Formula & Space group & Theory & Real part of the dielectric function at 633 nm & ε2 at 633 nm \\
\hline
PtRhO2 & R-3m & r2SCAN & 6.9 & 17 \\